DFT results

r²SCAN ΔSCF on r²SCAN+rVV10 geometries predicts that a surface Rh atom (bonded to 9 Rh, and to N of the adsorbate; 0.2 Å above the adsorbate-free surface's top heavy atom; one of 2 alike) beside intact adsorbed Sn(NMe2)4 on clean Rh(111) (adsorption density 1.01 nm⁻²) (remark: its lab check passed, but had no case like this; partly dissociated, with a bond stretched by over 18%; at best metastable, as a reacted form is lower) has a Rh 3d5/2 core-electron binding energy (CEBE) from E_F on a scale anchored to one measured line of 307.25 eV, a Rh 3d5/2 BE shift from the substrate signal of 0.03 eV, an initial-state contribution to the Rh 3d5/2 core-level shift relative to the substrate peak of -0.19 eV and a core-hole screening contribution to the Rh 3d5/2 BE shift relative to the substrate signal of 0.22 eV.